Relaxed structures from a DFT study of interstitial H near the interface of Al2O3 on Ge(001)

They can include metastable forms and reference structures, such as a clean host or a free molecule. Learned potentials proposed many of the starting structures, and made any amorphous part.

A periodic cell (Al52Ge96H5O90, net moment 1 μB), relaxed in r2SCAN:
243
Lattice="11.3521 0 0 0 11.3521 0 0.9681 0.4424 29.8057" pbc="T T T"
O 8.539 8.755 0.087
Ge 4.999 10.522 0.472
Ge 2.164 1.984 0.572
Ge 4.288 4.161 0.587
Ge 7.446 1.397 0.692
Ge 10.591 4.828 0.767
Ge 1.041 6.526 0.807
Ge 7.483 7.461 0.857
Ge 9.904 9.715 0.887
Ge 3.286 0.212 1.915
Ge 0.309 2.973 1.918
Ge 5.95 2.885 1.966
Ge 3.042 5.757 1.99
Ge 5.842 8.78 2.027
Ge 8.836 5.819 2.11
Ge 0.226 8.444 2.102
Ge 8.784 0.067 2.192
Ge 1.749 10.05 3.284
Ge 10.278 1.551 3.417
Ge 7.321 4.382 3.392
Ge 4.469 7.235 3.373
Ge 4.58 1.524 3.505
Ge 1.729 4.281 3.474
Ge 10.165 7.205 3.638
Ge 7.343 10.008 3.56
Ge 0.347 0.103 4.794
Ge 8.777 2.946 4.809
Ge 5.922 5.82 4.809
Ge 3.064 8.623 4.82
Ge 5.963 0.112 4.93
Ge 3.142 2.92 4.907
Ge 0.295 5.724 4.891
Ge 8.761 8.634 4.989
Ge 1.716 1.499 6.298
Ge 7.395 1.543 6.302
Ge 10.194 4.337 6.273
Ge 4.542 4.39 6.272
Ge 1.684 7.196 6.283
Ge 7.329 7.185 6.319
Ge 4.504 10.024 6.263
Ge 10.244 10.083 6.276
Ge 8.823 0.13 7.707
Ge 0.264 2.929 7.686
Ge 5.955 2.966 7.693
Ge 3.116 5.786 7.693
Ge 8.791 5.766 7.69
Ge 0.263 8.619 7.69
Ge 5.921 8.633 7.7
Ge 3.127 11.436 7.707
Ge 4.544 1.526 9.118
Ge 10.223 1.539 9.136
Ge 1.688 4.362 9.108
Ge 7.39 4.357 9.11
Ge 4.518 7.213 9.107
Ge 10.192 7.199 9.126
Ge 1.687 10.034 9.094
Ge 7.371 10.051 9.106
Ge 3.073 2.907 10.524
Ge 8.791 2.945 10.541
Ge 5.973 5.805 10.473
Ge 11.635 5.789 10.546
Ge 3.085 8.621 10.502
Ge 8.768 8.624 10.539
Ge 5.993 11.494 10.549
Ge 11.66 11.47 10.509
Ge 4.544 4.373 11.82
Ge 4.495 10.059 11.875
Ge 10.213 10.093 11.889
Ge 1.671 1.499 12.017
Ge 7.422 1.545 12.019
Ge 10.237 4.327 11.954
Ge 7.333 7.195 11.961
Ge 1.684 7.253 11.974
Ge 5.92 3.027 13.307
Ge 3.162 5.762 13.252
Ge 8.814 5.763 13.323
Ge 5.855 8.654 13.304
Ge 11.612 8.75 13.353
Ge 3.129 11.413 13.396
Ge 8.936 11.496 13.418
Ge 11.538 2.849 13.461
Ge 1.789 4.3 14.636
Ge 7.338 10.077 14.605
Ge 4.642 1.477 14.724
Ge 10.181 7.288 14.681
Ge 7.437 4.312 14.771
Ge 4.459 7.195 14.75
Ge 1.629 10.142 14.917
Ge 10.113 1.611 15.149
Ge 11.753 5.868 15.83
Ge 6.442 0.486 15.982
Ge 6.249 6.05 15.979
Ge 8.551 8.565 16.019
Ge 3.101 2.783 16.093
Ge 2.768 8.353 16.148
Ge 7.929 2.465 16.36
Ge 0.561 0.434 16.559
O 7.457 7.229 16.67
O 1.48 7.056 16.821
H 11.033 5.179 17.002
O 1.766 1.901 17.082
O 6.367 3.136 17.366
O 9.102 9.492 17.367
H 5.93 11.513 17.373
O 3.576 9.121 17.461
O 3.572 3.547 17.637
O 5.759 5.849 17.709
O 8.701 2.33 18.046
O 11.703 11.001 18.081
O 6.475 9.154 18.18
Al 5.24 4.222 18.383
Al 6.595 7.346 18.527
Al 1.843 3.145 18.56
Al 0.987 6.763 18.581
Al 4.782 9.179 18.676
O 1.679 5.092 18.806
Al 7.045 2.42 18.966
O 11.413 3.061 18.965
Al 8.339 9.371 18.97
O 5.764 1.297 19.227
O 1.267 8.329 19.19
O 10.747 6.212 19.323
O 8.132 7.576 19.379
Al 11.693 9.783 19.376
Al 9.869 2.224 19.514
O 5.058 7.682 19.566
O 6.608 3.965 19.714
O 4.361 4.776 19.818
O 10.055 9.17 19.825
O 4.454 10.4 19.914
Al 11.204 4.582 20.018
O 7.699 10.662 20.026
O 2.489 3.013 20.217
Al 6.017 11.303 20.209
O 8.107 1.891 20.332
Al 2.705 4.931 20.325
Al 9.78 7.441 20.311
O 10.269 0.696 20.531
O 9.772 3.74 20.665
O 1.359 10.704 20.686
Al 5.624 4.433 21.119
O 2.956 6.583 21.072
Al 3.096 10.486 21.077
O 1.057 4.974 21.278
Al 4.524 7.507 21.257
Al 8.553 11.666 21.319
Al 11.62 0.448 21.639
Al 8.413 3.12 21.591
O 5.649 6.132 21.693
O 11.17 7.397 21.711
O 8.775 6.988 21.803
Al 2.725 2.397 21.863
Al 1.397 6.626 21.914
O 3.452 0.662 22.011
O 3.51 9.004 21.999
O 6.263 11.527 21.986
O 4.575 3.301 22.055
O 6.241 8.525 22.093
O 0.97 1.898 22.317
O 7.272 4.229 22.309
Al 7.071 6.992 22.262
O 8.838 1.664 22.548
O 8.502 10.337 22.648
Al 10.036 7.119 23.038
Al 4.91 0.618 23.059
Al 6.758 9.882 23.091
O 11.277 10.895 23.149
O 2.574 3.266 23.488
O 1.732 6.712 23.577
Al 4.296 3.47 23.802
Al 3.851 9.091 23.753
O 7.395 6.455 23.938
Al 9.758 10.252 23.936
O 5.116 10.394 23.867
Al 0.898 2.699 24.038
Al 7.117 4.6 24.063
O 10.378 5.797 24.203
O 9.995 8.467 24.173
O 4.828 1.843 24.316
Al 8.884 1.824 24.259
O 10.305 2.889 24.402
O 4.455 7.623 24.364
O 7.384 2.756 24.501
O 5.311 4.783 24.51
O 2.596 10.043 24.644
Al 1.049 10.931 24.56
Al 12.124 5.943 24.704
O 7.141 9.127 24.824
O 9.04 11.555 24.974
O 1.318 1.251 25.062
O 0.841 4.255 25.169
Al 9.955 4.4 25.357
Al 4.9 6.357 25.405
Al 7.663 7.483 25.353
O 8.167 4.703 25.635
O 11.238 10.079 25.597
Al 10.717 8.289 25.935
Al 5.188 1.483 26.057
O 12.001 7.011 26.109
Al 7.335 3.206 26.238
O 6.59 11.737 26.161
Al 6.418 9.985 26.255
O 9.048 7.656 26.417
Al 3.251 10.171 26.375
O 3.736 0.601 26.469
O 6.357 6.872 26.456
O 2.744 3.13 26.634
O 3.74 5.931 26.668
Al 8.413 11.663 26.709
Al 2.132 1.467 26.775
O 8.547 2.131 26.831
O 5.721 2.983 26.804
Al 0.882 3.851 26.947
O 10.425 4.058 27.034
O 2.736 8.539 26.96
O 4.887 9.59 26.962
Al 2.098 6.878 27.248
O 7.916 9.965 27.314
O 1.711 11.008 27.251
O 11.93 2.185 27.51
Al 11.29 10.587 27.457
Al 3.397 4.427 27.561
O 9.985 11.74 27.597
O 10.726 8.921 27.663
Al 10.127 2.279 27.758
O 1.723 5.137 27.815
Al 8.999 8.696 27.957
Al 6.428 6.903 28.24
Al 3.839 8.601 28.437
O 7.992 7.505 28.902
H 5.6 10.417 28.924
O 2.659 1.417 29.001
H 7.282 4.729 29.021
O 6.462 5.242 29.016
O 2.469 7.358 28.966
O 5.152 7.647 29.037
Al 2.167 11.096 29.026
O 4.038 3.954 29.187
H 10.985 5.019 29.191
O 11.797 10.814 29.326
O 9.46 2.657 29.374
O 3.309 9.931 29.449
O 7.28 0.717 29.697

A periodic cell (Al52Ge96H5O90, charge -1), relaxed in r2SCAN:
243
Lattice="11.3521 0 0 0 11.3521 0 0.9681 0.4424 29.8057" pbc="T T T"
O 8.515 8.719 0.046
Ge 4.388 4.254 0.439
Ge 5.067 10.624 0.433
Ge 2.113 1.96 0.508
Ge 7.509 1.445 0.691
Ge 1.078 6.565 0.812
Ge 7.442 7.435 0.841
Ge 10.578 4.891 0.893
Ge 9.864 9.702 0.882
Ge 3.337 0.304 1.87
Ge 0.3 2.966 1.899
Ge 5.997 2.978 1.885
Ge 3.061 5.724 1.958
Ge 5.817 8.807 1.967
Ge 0.235 8.486 2.094
Ge 8.762 0.06 2.204
Ge 8.811 5.887 2.179
Ge 4.46 7.251 3.333
Ge 1.768 10.126 3.252
Ge 10.282 1.543 3.412
Ge 7.322 4.408 3.406
Ge 4.623 1.618 3.466
Ge 1.739 4.275 3.457
Ge 7.317 9.997 3.551
Ge 10.187 7.263 3.663
Ge 0.347 0.114 4.793
Ge 8.767 2.943 4.789
Ge 5.905 5.844 4.797
Ge 3.047 8.64 4.768
Ge 5.95 0.135 4.897
Ge 3.151 2.939 4.904
Ge 0.295 5.733 4.877
Ge 8.752 8.665 5.004
Ge 4.488 10.039 6.236
Ge 1.718 1.514 6.297
Ge 7.389 1.552 6.289
Ge 10.184 4.344 6.258
Ge 4.536 4.418 6.274
Ge 1.685 7.221 6.263
Ge 7.323 7.195 6.317
Ge 10.241 10.112 6.288
Ge 8.801 0.141 7.704
Ge 0.253 2.94 7.681
Ge 5.936 2.967 7.676
Ge 3.094 5.798 7.679
Ge 8.776 5.766 7.688
Ge 5.904 8.647 7.688
Ge 11.596 8.616 7.672
Ge 3.115 11.436 7.705
Ge 4.534 1.533 9.117
Ge 10.207 1.546 9.134
Ge 1.676 4.377 9.106
Ge 7.367 4.355 9.107
Ge 4.499 7.22 9.098
Ge 10.182 7.203 9.122
Ge 1.665 10.032 9.089
Ge 7.357 10.06 9.107
Ge 3.041 2.897 10.51
Ge 8.77 2.945 10.543
Ge 5.945 5.803 10.467
Ge 11.61 5.785 10.545
Ge 3.063 8.62 10.501
Ge 8.741 8.614 10.528
Ge 5.968 11.489 10.548
Ge 11.634 11.467 10.508
Ge 4.514 4.364 11.816
Ge 4.472 10.059 11.88
Ge 10.184 10.085 11.889
Ge 1.647 1.501 12.02
Ge 7.398 1.54 12.022
Ge 10.213 4.328 11.961
Ge 1.661 7.249 11.977
Ge 7.309 7.193 11.958
Ge 5.896 3.026 13.309
Ge 3.13 5.747 13.257
Ge 8.773 5.748 13.319
Ge 5.821 8.635 13.299
Ge 11.584 8.742 13.361
Ge 3.092 11.402 13.39
Ge 8.899 11.478 13.426
Ge 11.498 2.834 13.462
Ge 1.747 4.289 14.642
Ge 7.293 10.061 14.615
Ge 4.61 1.469 14.714
Ge 10.144 7.272 14.675
Ge 7.428 4.286 14.791
Ge 4.437 7.178 14.757
Ge 1.619 10.127 14.933
Ge 10.093 1.588 15.161
Ge 11.696 5.843 15.835
Ge 6.389 0.469 15.991
Ge 6.225 6.026 15.982
Ge 8.524 8.551 16.02
Ge 3.065 2.767 16.086
Ge 2.74 8.321 16.155
Ge 7.936 2.411 16.358
Ge 11.886 0.399 16.574
O 7.425 7.217 16.691
O 1.419 7.036 16.836
H 10.981 5.158 17.014
O 1.741 1.877 17.099
H 5.825 11.45 17.349
O 6.35 3.123 17.397
O 9.093 9.454 17.383
O 3.548 9.07 17.488
O 3.546 3.531 17.639
O 5.739 5.832 17.721
O 8.69 2.305 18.068
O 11.686 10.987 18.116
O 6.47 9.148 18.207
Al 5.223 4.202 18.372
Al 6.594 7.328 18.519
Al 1.827 3.117 18.553
Al 0.957 6.747 18.581
Al 4.771 9.158 18.677
O 1.652 5.072 18.815
Al 7.035 2.413 18.974
O 11.401 3.035 18.989
Al 8.33 9.354 18.982
O 1.249 8.299 19.229
O 5.75 1.301 19.267
O 10.727 6.195 19.345
O 8.117 7.558 19.405
Al 11.68 9.759 19.393
Al 9.852 2.208 19.528
O 5.059 7.667 19.579
O 6.633 3.964 19.749
O 4.358 4.759 19.818
O 10.043 9.152 19.849
O 4.449 10.382 19.919
Al 11.196 4.564 20.022
O 7.704 10.648 20.048
O 2.484 2.996 20.215
Al 6.019 11.28 20.201
O 8.095 1.877 20.348
Al 2.695 4.912 20.311
Al 9.766 7.424 20.326
O 10.252 0.699 20.581
O 9.754 3.737 20.675
O 1.346 10.689 20.711
Al 5.617 4.438 21.112
O 2.949 6.562 21.062
Al 3.088 10.469 21.074
O 1.052 4.95 21.285
Al 4.505 7.487 21.252
Al 8.532 0.323 21.35
Al 8.376 3.135 21.579
Al 11.617 0.445 21.662
O 5.639 6.127 21.715
O 11.168 7.381 21.732
O 8.775 6.973 21.831
Al 2.72 2.384 21.855
Al 1.392 6.603 21.906
O 3.447 0.652 22.004
O 4.588 3.291 22.037
O 3.51 8.992 22.006
O 6.272 11.514 21.984
O 6.254 8.523 22.131
O 0.975 1.897 22.338
Al 7.069 6.985 22.278
O 7.264 4.222 22.371
O 8.776 1.698 22.579
O 8.51 10.366 22.7
Al 4.911 0.608 23.029
Al 10.04 7.121 23.063
Al 6.769 9.887 23.113
O 11.282 10.934 23.192
O 2.601 3.252 23.484
O 1.761 6.675 23.559
Al 4.316 3.478 23.765
Al 3.846 9.095 23.76
O 5.111 10.403 23.871
O 7.396 6.455 23.959
Al 9.771 10.285 23.995
Al 0.927 2.701 24.056
Al 7.119 4.611 24.113
O 10.401 5.801 24.245
O 10.005 8.483 24.182
O 4.859 1.848 24.283
Al 8.869 1.855 24.28
O 10.299 2.914 24.434
O 4.407 7.619 24.393
O 5.303 4.777 24.543
O 7.368 2.769 24.635
Al 1.065 10.976 24.601
Al 0.805 5.944 24.711
O 2.599 10.059 24.657
O 7.145 9.152 24.851
O 9.03 11.607 25.025
O 1.36 1.291 25.116
O 0.933 4.252 25.173
Al 9.957 4.417 25.396
Al 4.859 6.361 25.434
Al 7.645 7.497 25.368
O 11.224 10.106 25.598
O 8.169 4.737 25.696
Al 10.729 8.29 25.932
Al 5.205 1.45 25.989
O 12.073 7.068 26.075
O 6.61 0.421 26.209
Al 6.459 10.005 26.302
Al 7.342 3.275 26.359
O 6.317 6.903 26.433
O 9.05 7.649 26.412
Al 3.275 10.179 26.378
O 3.755 0.632 26.461
O 3.746 5.768 26.717
O 5.599 3.046 26.793
O 2.821 3.212 26.845
Al 8.428 11.709 26.784
Al 2.2 1.485 26.915
Al 1.013 3.82 26.928
O 2.847 8.506 26.941
O 8.484 2.18 27.026
O 10.496 4.042 27.029
O 4.911 9.661 26.969
Al 2.217 6.87 27.223
O 7.952 9.979 27.342
O 1.737 10.965 27.25
O 11.986 2.198 27.538
Al 4.23 4.113 27.489
Al 11.292 10.583 27.457
O 10.033 0.435 27.574
O 10.727 8.913 27.651
Al 10.183 2.31 27.803
O 1.412 5.302 27.837
Al 8.998 8.653 27.979
Al 6.379 6.82 28.23
H 11.931 5.542 28.273
Al 3.906 8.62 28.459
O 5.924 5.131 28.567
O 2.659 1.341 28.944
O 7.995 7.389 28.887
H 5.582 10.56 28.894
O 2.568 7.316 28.953
Al 2.147 11.028 29.043
O 5.285 7.8 29.06
O 4.062 3.692 29.316
O 11.775 10.788 29.311
H 10.862 5.066 29.352
O 9.67 2.627 29.466
O 3.309 9.903 29.475
O 7.37 0.783 29.611

A periodic cell (Al52Ge96H5O90, charge +1), relaxed in r2SCAN:
243
Lattice="11.3521 0 0 0 11.3521 0 0.9681 0.4424 29.8057" pbc="T T T"
O 8.487 8.682 0.052
Ge 5.005 10.576 0.441
Ge 2.031 1.881 0.54
Ge 4.326 4.213 0.488
Ge 7.477 1.422 0.694
Ge 1.057 6.538 0.796
Ge 7.417 7.395 0.825
Ge 10.561 4.86 0.867
Ge 9.832 9.669 0.866
Ge 3.326 0.282 1.921
Ge 5.996 2.971 1.9
Ge 0.293 2.987 1.958
Ge 3.034 5.732 1.975
Ge 5.812 8.783 1.971
Ge 0.214 8.461 2.071
Ge 8.746 0.038 2.189
Ge 8.813 5.871 2.176
Ge 1.735 10.099 3.24
Ge 4.452 7.243 3.339
Ge 10.26 1.518 3.406
Ge 7.323 4.402 3.415
Ge 4.62 1.615 3.479
Ge 1.744 4.283 3.49
Ge 7.312 9.983 3.547
Ge 10.182 7.247 3.656
Ge 0.348 0.116 4.798
Ge 8.789 2.954 4.802
Ge 5.912 5.85 4.805
Ge 3.066 8.665 4.776
Ge 5.963 0.138 4.896
Ge 3.161 2.941 4.922
Ge 0.3 5.739 4.888
Ge 8.755 8.657 4.998
Ge 4.503 10.055 6.239
Ge 1.723 1.513 6.294
Ge 7.398 1.551 6.286
Ge 10.202 4.35 6.268
Ge 4.545 4.424 6.28
Ge 1.687 7.233 6.257
Ge 7.331 7.198 6.319
Ge 10.239 10.104 6.28
Ge 8.825 0.155 7.71
Ge 0.272 2.947 7.681
Ge 5.966 2.985 7.683
Ge 3.116 5.828 7.685
Ge 8.792 5.776 7.686
Ge 0.263 8.638 7.684
Ge 5.921 8.66 7.684
Ge 3.129 11.449 7.702
Ge 4.549 1.541 9.107
Ge 10.228 1.562 9.134
Ge 1.691 4.39 9.097
Ge 7.397 4.37 9.109
Ge 4.523 7.243 9.102
Ge 10.195 7.212 9.118
Ge 1.691 10.048 9.091
Ge 7.372 10.069 9.1
Ge 5.996 0.16 10.546
Ge 3.081 2.93 10.513
Ge 8.796 2.961 10.543
Ge 5.977 5.824 10.464
Ge 11.637 5.807 10.544
Ge 3.088 8.64 10.504
Ge 8.771 8.64 10.533
Ge 11.662 11.486 10.502
Ge 4.55 4.391 11.816
Ge 4.5 10.076 11.875
Ge 10.217 10.108 11.884
Ge 1.675 1.516 12.006
Ge 7.426 1.559 12.018
Ge 10.24 4.344 11.955
Ge 7.337 7.209 11.957
Ge 1.687 7.268 11.973
Ge 3.165 5.775 13.25
Ge 5.925 3.043 13.303
Ge 8.816 5.778 13.324
Ge 5.861 8.668 13.304
Ge 11.613 8.764 13.351
Ge 3.131 11.431 13.393
Ge 8.939 11.507 13.415
Ge 11.544 2.863 13.457
Ge 1.793 4.313 14.634
Ge 7.345 10.088 14.608
Ge 4.645 1.492 14.719
Ge 4.464 7.205 14.748
Ge 10.183 7.303 14.681
Ge 7.441 4.323 14.773
Ge 1.632 10.153 14.916
Ge 10.118 1.618 15.145
Ge 11.756 5.88 15.827
Ge 6.443 0.498 15.978
Ge 6.253 6.061 15.982
Ge 8.556 8.577 16.029
Ge 3.103 2.792 16.09
Ge 2.77 8.36 16.146
Ge 7.936 2.472 16.361
Ge 0.559 0.437 16.564
O 7.459 7.241 16.677
O 1.484 7.064 16.82
H 11.032 5.191 16.997
O 1.763 1.907 17.077
O 6.37 3.139 17.376
O 9.109 9.491 17.384
H 5.933 11.527 17.37
O 3.58 9.119 17.462
O 3.575 3.549 17.635
O 5.768 5.85 17.712
O 8.701 2.324 18.049
O 11.7 11.011 18.092
O 6.48 9.16 18.196
Al 5.243 4.223 18.376
Al 6.603 7.348 18.531
Al 1.834 3.139 18.552
Al 0.987 6.764 18.58
Al 4.783 9.175 18.677
O 1.675 5.086 18.795
Al 7.044 2.412 18.968
O 11.406 3.052 18.973
Al 8.346 9.369 18.987
O 5.768 1.285 19.229
O 1.267 8.329 19.194
O 10.749 6.213 19.332
O 8.133 7.573 19.397
Al 11.689 9.781 19.38
Al 9.863 2.217 19.523
O 5.064 7.679 19.571
O 6.623 3.959 19.734
O 4.364 4.774 19.813
O 10.057 9.164 19.845
O 4.451 10.39 19.921
Al 11.195 4.577 20.016
O 7.705 10.652 20.052
O 2.489 3.003 20.208
Al 6.02 11.287 20.206
O 8.104 1.882 20.335
Al 2.702 4.922 20.307
Al 9.78 7.434 20.327
O 10.259 0.702 20.567
O 9.758 3.744 20.666
O 1.348 10.698 20.701
Al 5.617 4.435 21.113
O 2.947 6.575 21.054
Al 3.087 10.472 21.074
Al 4.51 7.494 21.248
Al 8.542 0.32 21.344
O 1.058 4.953 21.27
Al 8.386 3.134 21.577
Al 11.616 0.444 21.658
O 5.64 6.126 21.708
O 11.171 7.376 21.735
O 8.773 6.972 21.825
Al 2.711 2.387 21.852
Al 1.396 6.599 21.911
O 3.438 0.654 22.007
O 4.579 3.291 22.035
O 3.508 8.993 22.006
O 6.259 11.517 21.988
O 6.242 8.518 22.132
O 0.966 1.897 22.338
Al 7.067 6.983 22.277
O 7.256 4.209 22.361
O 8.784 1.693 22.569
O 8.5 10.36 22.696
Al 4.899 0.605 23.035
Al 10.035 7.107 23.061
Al 6.759 9.884 23.112
O 11.274 10.927 23.186
O 2.589 3.249 23.487
O 1.766 6.645 23.565
Al 4.303 3.472 23.762
Al 3.84 9.087 23.76
O 5.103 10.399 23.881
O 7.384 6.44 23.955
Al 9.762 10.272 23.987
Al 0.917 2.692 24.057
Al 7.106 4.598 24.104
O 10.393 5.786 24.246
O 9.993 8.47 24.179
O 4.836 1.842 24.295
Al 8.859 1.841 24.272
O 10.287 2.9 24.443
O 4.392 7.618 24.421
O 5.29 4.763 24.545
O 7.352 2.748 24.625
Al 1.054 10.963 24.594
Al 12.149 5.922 24.712
O 2.588 10.046 24.66
O 7.122 9.132 24.857
O 9.013 11.592 25.02
O 1.35 1.278 25.12
O 0.924 4.233 25.191
Al 9.94 4.403 25.399
Al 4.833 6.335 25.437
Al 7.615 7.474 25.369
O 11.208 10.094 25.592
O 8.15 4.717 25.695
Al 10.709 8.27 25.92
Al 5.18 1.437 25.997
O 12.06 7.057 26.071
O 6.584 0.404 26.213
Al 7.323 3.251 26.345
Al 6.432 9.987 26.299
O 6.292 6.867 26.448
O 9.026 7.622 26.406
Al 3.256 10.162 26.376
O 3.732 0.618 26.482
O 3.723 5.746 26.732
O 5.581 3.033 26.813
Al 8.403 11.688 26.769
Al 2.166 1.464 26.902
O 2.798 3.196 26.912
Al 0.991 3.803 26.945
O 8.455 2.158 27.032
O 10.471 4.028 27.041
O 2.824 8.498 26.963
O 4.89 9.648 26.998
Al 2.202 6.855 27.217
O 1.71 10.942 27.248
O 7.921 9.959 27.349
Al 11.259 10.563 27.437
O 11.958 2.175 27.544
Al 4.219 4.094 27.528
O 10.002 0.413 27.578
O 10.695 8.893 27.644
Al 10.152 2.288 27.797
O 1.348 5.31 27.841
Al 8.966 8.622 27.957
H 11.818 5.582 28.132
Al 6.333 6.791 28.24
Al 3.9 8.609 28.466
O 5.805 5.11 28.612
O 7.97 7.343 28.887
H 5.521 10.556 28.887
O 2.605 1.287 28.982
O 2.58 7.273 28.958
Al 2.109 10.97 29.028
O 5.28 7.801 29.093
O 11.741 10.751 29.306
O 4.014 3.607 29.421
H 10.831 4.949 29.363
O 9.634 2.597 29.469
O 3.277 9.867 29.511
O 7.291 0.77 29.671
